Computed values

Calculations on Rh replacing Ge in kesterite-type Cu2ZnGeS4 (substitution level 1/4) with PBEsol+DMFT yield a largest local d moment surviving at long times in the paramagnet of 0.281 Bohr magnetons and a maximum instantaneous local moment of a d shell of 1.284 Bohr magnetons.

With HSE06, we obtain for the (1 1 0) face of Ti2CoGa (P4/mmm, No. 123) (7.8 Å thick layer) a calculated bandgap of 0.00 eV.

With r2SCAN, we obtain for Se replacing Te (site 2 of 4) in CdHg2Te3 (Pmm2, No. 25) (substitution level 1/12) a lattice constant a of 4.631 Å, a lattice parameter b of 13.88 Å, a c of 6.522 Å, an average distance from the impurity site to the 4 nearest atoms of 2.713 Å and a change in average atomic volume of -1.436 %.

Calculations on Ag6Cd2HgSn3S6Se6 (P1, No. 1) with r2SCAN yield an E_f of -0.36 eV per atom.

Calculations on Al replacing As in Pd7ZnAs2Te2 (I4/mmm, No. 139) (substitution level 1/4) with PBEsol yield a DOS within ~0.4 eV of EF of 0.473 states/eV per atom.

Calculations on HfTi2Ga2 (P4/mbm, No. 127) with r²SCAN+SOC yield a DOS within ~0.2 eV of EF of 0.945 states/eV per atom.

Calculations on the (110) surface of Ca3Mg4Sc (P4/mmm) (13.4 Å film) with MS-B86bl yield an E_vac − EF of 3.12 eV.

With r²SCAN+D4, we obtain for the (10-10) face of Sr2CaO3 (P-3m1, No. 164) (9.2 Å thick layer) a surface energy γ of 1.80 J m-2.

Calculations on P substituting for Se (site 2 of 5) in Sn4S3Se5 (P3m1) (1 in 15) with DSH yield a total spin moment per cell of 1 Bohr magnetons and a maximum local spin moment of 0.296 Bohr magnetons.

With HSEsol, we obtain for the (101) surface of VMo4GeSi2 (I4/mcm) (4.3 Å film) an E_vac − EF of 4.51 eV.

With r²SCAN+rVV10+SOC, we obtain for the (010) surface of TlInTiF6 (Cm) (12.1 Å film) (remark: doubtful: it includes the strain energy of another functional's geometry) a surface energy γ of 0.23 J m-2.

With r2SCAN, we obtain for W8Cr (I4/mmm, No. 139) a DOS within ~0.4 eV of EF of 0.495 states/eV per atom.